Computed values

We ran r²SCAN+rVV10 on monoclinic HfTe<sub>3</sub> (101) grown on cubic InAs (110), coincidence cell 2 (remark: this method failed a lab check: work of separation) and found that its work of separation is 0.388 J/m². We ran r²SCAN+rVV10 on tetragonal Mo<sub>5</sub>Si<sub>3</sub> (110) grown on monoclinic MoTe<sub>2</sub> (001) and found that its work of separation is 1.29 J/m², its shortest distance across is 2.62 Å and its contact potential is -0.185 eV. When cubic BaO (100) grown on cubic Ba<sub>2</sub>MgWO<sub>6</sub> (100) is calculated with r²SCAN+rVV10, the work of separation is 2.84 J/m², the shortest distance across is 1.97 Å and the interface dipole is -2.25 eV. When cubic NaCl (100) grown on cubic ZnAl<sub>2</sub>O<sub>4</sub> (110), coincidence cell 3 is calculated with r²SCAN+rVV10, the work of separation is 0.670 J/m², the shortest distance across is 2.19 Å and the interface dipole is -1.60 eV. We ran r²SCAN+rVV10 on hexagonal NbB<sub>2</sub> (10-11) grown on cubic SnF<sub>3</sub> (110) (remark: this method failed a lab check: work of separation) and found that its work of separation is 1.05 J/m². We ran r²SCAN+rVV10 on Pnma GeSe(100) on R-3m RbHoS2(11-20) and found that its work of separation is 0.492 J/m², its shortest distance across is 2.39 Å and its interface dipole is 1.18 eV. We ran r²SCAN+rVV10 on cubic PrMg (100) grown on orthorhombic Cu<sub>3</sub>PSe<sub>4</sub> (010) (remark: this method failed a lab check: work of separation) and found that its work of separation is 3.64 J/m². When rhombohedral Mo<sub>3</sub>Te<sub>4</sub> (01-12) grown on cubic BN (110) is calculated with r²SCAN+rVV10 (remark: this method failed a lab check: work of separation), the work of separation is 0.236 J/m². We ran r²SCAN+rVV10 on tetragonal ZrAl<sub>3</sub> (001) grown on cubic Cu (100) and found that its work of separation is 3.31 J/m², its shortest distance across is 2.41 Å and its contact potential is -0.366 eV. We ran r²SCAN+rVV10 on Pnma Ca2Ge(100) on Fm-3m BaSe(100) and found that its work of separation is 0.996 J/m², its shortest distance across is 2.78 Å and its interface dipole is -0.00115 eV. We ran r²SCAN+rVV10 on hexagonal Sc<sub>5</sub>Si<sub>3</sub> (0001) grown on hexagonal Ti<sub>3</sub>AlC<sub>2</sub> (0001) and found that its work of separation is 3.48 J/m², its shortest distance across is 2.65 Å and its contact potential is -0.567 eV. When cubic Na (110) grown on cubic Nb (110), coincidence cell 2 is calculated with r²SCAN+rVV10, the work of separation is 1.31 J/m², the shortest distance across is 3.13 Å and the contact potential is -1.80 eV. When BL NbOsSe<sub>4</sub> is calculated with r²SCAN+rVV10 (remark: this method failed a lab check: work of separation), the work of separation is 0.363 J/m². We ran r²SCAN+rVV10 on tetragonal CuAl<sub>2</sub> (211) grown on cubic TiC (100) and found that its work of separation is 2.43 J/m², its shortest distance across is 1.93 Å and its contact potential is -0.433 eV. We ran r²SCAN+rVV10 on rhombohedral CuRhO<sub>2</sub> (11-20) grown on tetragonal CuInSe<sub>2</sub> (103) and found that its work of separation is 1.75 J/m², its shortest distance across is 2.14 Å and its interface dipole is -0.328 eV. When F-43m BP(100) on Pmc21 ScAlN2(010) [wurtzite (10-10)] is calculated with r²SCAN+rVV10, the work of separation is 2.85 J/m², the shortest distance across is 1.37 Å and the interface dipole is 3.53 eV.